Simulation summary

We ran PBE+D3 on Li3Al2GaO6 (No. 12) and found that its energy of formation is -2.36 eV/atom.
We ran PBE on HfZr3Si4 (No. 6) and found that its energy of formation is -0.92 eV/atom.
When BiSbSeTe2 (P2/m) is calculated with r²SCAN+D3(BJ), the energy of formation is -0.27 eV/atom.
When TiSnSe4 (No. 10) is calculated with vdW-DF2 (remark: doubtful: it includes the strain energy of another functional's geometry), the energy of formation is -0.64 eV/atom.
When TiMoSi (Ima2) is calculated with PBE, the energy of formation is -0.56 eV/atom.
We ran PET-OMat-S (machine-learned potential) on hexagonal perovskite RbNiCl3 and found that its energy of formation is -1.35 eV/atom.
When alpha-Si3N4 (P31c) is calculated with PBE+D3 (remark: doubtful: it includes the strain energy of another functional's geometry), the energy of formation is -1.18 eV/atom. Experiment gives it a formation enthalpy of -828.9 kJ/mol (α).
When BaS2 (No. 65) is calculated with PBE, the energy of formation is -1.40 eV/atom.
We ran MACE-MPA-0 (machine-learned potential) on GeHf3O8 (No. 115) and found that its energy of formation is -3.03 eV/atom.
We ran PBEsol on B19 WIr (Pmma) and found that its energy of formation is -0.32 eV/atom.
We ran MACE-MPA-0 (machine-learned potential) on Ba2TiNbO6 (P4/mmm) and found that its energy of formation is -3.08 eV/atom.
When Nb3As (No. 223) is calculated with PET-OMAD-S (machine-learned potential), the energy of formation is -0.38 eV/atom.